crystal, symmetry, case, theory, remark, result
InGaZnO4, P2/m, "Cr on Ga's site, Ga and Zn ordered in rows, charge +1, spin 1, about Cs symmetry, nucleus: In with 6 O at 2.16 to 2.27 Å, 3.61 Å from the atom with the most spin", HSE, the isotropic part lacks core polarization, ¹¹⁵In isotropic hyperfine constant 14.2 MHz; axial hyperfine parameter b for indium-115 (with A∥ = a + 2b) 1.27 MHz
a-SiO₂ with a surface OH coverage of 4.1 per nm², -, "reaction O-[C3H9Si]* + MoO2Cl2 → O-MoO2Cl* + [C3H9Si]Cl at a full inhibitor layer of hexamethyldisilazane (bound by SiMe3(NHSiMe3) + H* → SiC3H9* + SiC3H11N; 2.8 per nm²), less one molecule per cell,, 1.45 nm² cell, gas at 10 Pa", transition-state theory on HSE06-D3(BJ)//r2SCAN+rVV10, not checked against measurements; one patch of a glass that a learned potential made; the slab has a lower form; with estimated vibrations, log10 of the rate constant from the adsorbed state in s⁻¹ at 400 °C 0.7